{"formula": "Ga7P6Sb", "sg": "No. 8", "xc": "PBE0", "calculated band gap [eV]": 2.33}